DFT results

GGA-PBEsol predicts that ordered Ta<sub>0.5</sub>Nb<sub>0.5</sub>SbO<sub>5</sub> [Pm] ((001)-plane biaxial strain: +2.4%, cell clamped out of plane) has an average distance from each atom to its closest neighbor of 1.958 angstrom, a shortest center-to-vertex distance in the Nb coordination polyhedron of 1.882 angstrom and a maximum distance from Nb to its first-shell neighbors of 2.270 angstrom.

GGA-PBE gives a nanosheet of SeSn an average distance from each atom to its closest neighbor of 2.861 angstrom, a thickness d from the bottommost to the topmost atom of 2.480 angstrom, an a-axis length of 5.157 angstrom and an average of the 4 shortest interatomic distances from the Se site of 2.861 angstrom.

GGA-PBEsol predicts that GeOSb<sub>2</sub>Si [Cc] (+2% strain along the [001] axis, no transverse cell relaxation) has an average distance from each atom to its closest neighbor of 2.082 angstrom, a shortest center-to-vertex distance in the O coordination polyhedron of 1.657 angstrom and a maximum distance from O to its first-shell neighbors of 1.865 angstrom.

GGA-PBE predicts that Li3Sb [Fm-3m] (on the lattice of Li3Bi) has an average distance from each atom to its closest neighbor of 2.908 angstrom and an average of the 8 shortest interatomic distances from the Sb site of 2.908 angstrom.